Calculated properties

At the r²SCAN+rVV10 level, sodium barium chromium phosphide (NaBa2Cr4P4) (I4mm, tetragonal) shows a shear elastic modulus of 28 GPa and a modulus of elasticity in tension of 71 GPa.

At the r2SCAN level, potassium molybdenum nitride (K4Mo14N21) (R3, rhombohedral) shows a shear elastic modulus of 59 GPa and a modulus of elasticity in tension of 155 GPa.

According to r²SCAN+rVV10, potassium barium fluoride (K2Ba3F8) (P-3m1, trigonal) has a shear elastic modulus of 18 GPa and a modulus of elasticity in tension of 49 GPa.

According to r2SCAN, niobium nickel arsenide (NbNi4As2) (P42/mnm, tetragonal) has a shear elastic modulus of 68 GPa and a modulus of elasticity in tension of 184 GPa.